[HSE06 hybrid DFT] monoclinic HfO2, interstitial tungsten atom (W_{i}), spin-1/2 center with charge +1 and roughly C1 symmetry: N↑ − N↓ summed over all Hf atoms = 0.07 electrons, N↑ − N↓ summed over all O atoms = 0.23 electrons, N↑ − N↓ summed over all W atoms = 0.69 electrons